DFT results

HSE gives Mn3Ag2 (space group I4/mmm) a lowest optical phonon frequency at Γ (imaginary shown as negative) of 73.65 cm^-1.
PET-OMat-S (machine-learned potential) predicts that CuAlCo2 (space group P4mm) has a lowest optical phonon frequency at Γ (imaginary shown as negative) of 167.3 cm^-1.
GGA-PBEsol gives CuAu-ordered GaP0.5As0.5 a lowest optical phonon frequency at Γ (imaginary shown as negative) of 85.31 cm^-1.
PET-OMat-S (machine-learned potential) predicts that CoPd3GeSi3 (space group Pm) has a lowest optical phonon frequency at Γ (imaginary shown as negative) of 98.27 cm^-1.
r²SCAN gives HfBe2 (space group P6/mmm) (+0.75% uniaxial strain along [11-20]) a lowest optical phonon frequency at Γ (imaginary shown as negative) of 374.5 cm^-1.
PET-OMAD-S (machine-learned potential) predicts that HfMoNb (space group P4/nmm) has a lowest optical phonon frequency at Γ (imaginary shown as negative) of 51.53 cm^-1.
GGA-PBEsol gives Cr2ScB6 (space group P6/mmm) a lowest optical phonon frequency at Γ (imaginary shown as negative) of 163.3 cm^-1.
MACE-MPA-0 (machine-learned potential) gives Pd2BaO4 (space group P21/m) a lowest optical phonon frequency at Γ (imaginary shown as negative) of 49.10 cm^-1.